formula, symmetry, system, theory, remark, result
the reaction NbBr5* → NbBr4* + Br* on Si-terminated NbSi2(10-12) precovered with 16.9 Nb per nm², -, 1.53 nm² cell, RPBE//rev-vdW-DF2, "the surface itself rearranges; counts from the reactant's rearranged layer; the layer is metastable; the clean surface was searched harder than the layer; only an estimate, as no saddle converged; the clean surface's value is doubtful", ΔE_TS relative to the clean surface (gas-phase reference for both) -4.00 eV
planar-constrained hexagonal h-GaN with 16.7% of the cations replaced by Be and 16.7% by Zr, -, "0 GPa, Ga₃₂Be₈Zr₈N₄₈ quasirandom supercell, single configuration", r2SCAN+rVV10, the same calculation in HSE06 missed its lab check, calculated energy band gap (counting any defect levels) 1.50 eV
Nb at the coincidence interface of Cu(111) with Ta-terminated WC-type TaN(0001), -, "one solute atom per 0.66 nm², matched at 4:3 surface cells, rotated by 30°, TaN strained by -0.6% and -0.6%", DFT-r2SCAN, "not checked against measurements; an idealized interface, with no sites tried inside the TaN", "minimum segregation energy over all sites, relative to a substitutional site in bulk Cu (negative if bound) -0.77 eV"
"the aqueous conversion of [Co(C10H12N2O8)]⁻ (octahedral, singlet, ligand bound by 2 amine N and 4 carboxyl O) to [Co(C10H12N2O8)(H2O)]⁻ (octahedral, singlet, ligand bound by 2 amine N and 3 carboxyl O)", -, "balanced by liquid water; ligand, in any protonation state: ethylenediaminetetraacetate", ωB97M-V/SMD//B3LYP-D4 with no outer waters, not checked against measurements, ΔG° at 25 °C 34.3 kJ/mol
RuO2, P42/mnm, "C migration by the interstitial mechanism, at the highest saddle for diffusion along [001], C next to 2 O", DFT-r2SCAN, "run without spin, though r2SCAN would give the crystal moments; rough, from a coarse k-mesh", V_rel 10.8 Å3
GeSe in the amorphous state, -, "reaction Ge-Ge + NH3 → Ge-NH2 + H-Ge of one molecule with one Ge-Ge bond, at one 2.5 Å bond picked for a low transition state, with the attacked Ge bonded to 4 Ge, and the leaving Ge to 3 Se and 1 Ge at angles of 92°, 93° and 148° to the bond", PBE0-D3(BJ) on r2SCAN+rVV10 geometries, "barely checked against measurements; a learned potential made the glass; probably about 0.2 eV too low, to judge by coupled cluster on molecules; a higher saddle may lie on the way", barrier height ΔE‡ relative to the infinitely separated molecule and glass 1.42 eV; barrier to reaction from the molecule's energetically most favourable state beside the bond 0.91 eV
4H-silicon carbide, -, "H–As defect pair (Hᵢ–As_Si), k-type Si site, M = 0 μB (q = +2), M = 1 μB (q = +1), metastable structure at q = +2", DD-r2SCAN, one charge is never the lowest (negative U); the pair isn't bound at some charges; such values missed their lab check, vertical absorption energy for exciting an electron from the defect at charge +1 to the conduction band 3.10 eV; vertical emission energy for radiative hole capture at charge state +1 0.40 eV
bare Si₀.₂₅Ge₀.₇₅(001)-2×1, -, "band of the antisymmetric deformation of CH3 bonded to Si (2 modes per cell) at the reacting site after the step SiH3CH3(g) → SiH2CH3* + H* (at the two atoms of one dimer (bare Si and bare Si)), A_cell = 2.5 nm²", DFT-PBEsol, the product may have lower forms, intensity-weighted mean harmonic frequency 1375 cm^-1
N₂H₄(ads) → 2 NH₂(ads) on Mo(110) with 5.3 preadsorbed Cl atoms per nm², -, lateral cell area: 1.12 nm², optB88-vdW//rev-vdW-DF2, "the same calculation in rev-vdW-DF2 missed its lab check on clean surfaces' barriers; the layer rearranges into a higher form than its reference, and a lower one may exist; any barrier to entering the layer is left out", transition-state energy referenced to the vapor-phase reactant -1.25 eV
"loss of one H atom from adsorbed CH₃N(CH₃)CHCH to the Co/Si-terminated CoSi₂(110) surface, leaving CH₃N(CH₂)CHCH* and H*", -, -, harmonic transition-state theory on optB88-vdW//rev-vdW-DF2, the same calculation in rev-vdW-DF2 missed its lab check on barriers, base-10 logarithm of the forward reaction rate constant in s⁻¹ at 200 °C 2.5; base-10 logarithm of the forward reaction rate constant in s⁻¹ at 300 °C 4.2; base-10 logarithm of the forward reaction rate constant in s⁻¹ at 400 °C 5.4; log10 of the backward rate constant in site⁻¹ s⁻¹ at 300 °C and unit coverages 7.0
"hydroxylated α-Al2O3(0001), with 5.1 terminal OH and 5.1 bridging OH per nm²", -, "recoil ejection of Al(OH) from the surface, entire Al(OH) fragment knocked perpendicularly away from the surface, initially held by 3 Al–O bonds with its Al atom 2.31 Å lower than the highest atom, lateral cell area 1.37 nm², 0 K", DFT-r2SCAN, not checked against measurements, frozen-fragment dissociation energy for loss of neutral Al(OH) 11.07 eV
the gas-phase protolysis Hf(CH3O)2(NH2)2 + NH3 → Hf(CH3O)(NH2)3 + CH3OH, -, -, r2SCAN-D4//ωB97X-D3(BJ), the same calculation in ωB97M-V missed its lab check on activation energies; the saddle lies below the separated products, enthalpy barrier at 298 K with respect to the free reactants on the singlet potential energy surface 11.6 kJ/mol